When HF adsorbed on Ru(0001) precovered with 9.8 F per nm² (1.02 nm² cell) is calculated with r²SCAN+rVV10//rev-vdW-DF2 (remark: the same calculation in rev-vdW-DF2 missed its lab check on clean surfaces; an adsorbed state may be short-lived; it binds differently on the clean surface), the change in adsorption energy from the clean surface (positive if weaker) is -0.59 eV. When Mo(C6H6) adsorbed on Mo(110) already carrying 8.0 O adatoms per square nanometre (slab cell with a surface area of 1.12 nm²) is calculated with RPBE//rev-vdW-DF2 (remark: the same calculation in rev-vdW-DF2 missed its lab check on clean surfaces; it binds differently on the clean surface), the change in adsorption energy from the clean surface (positive if weaker) is 0.43 eV.